DFT results

Formula & Case & Theory & Remark & Effective formation energy (against the bulk, stoichiometric crystal at 300 °C) [eV] \\
\hline
adsorbed Si atom on C40 NbSi$_2$(10$\bar{1}$1) with Si termination & surface reconstructed within the as-cleaved cell, lowest-energy structure found & r2SCAN meta-GGA & not checked against measurements; this form of the face wouldn't be stable in equilibrium & -0.23 \\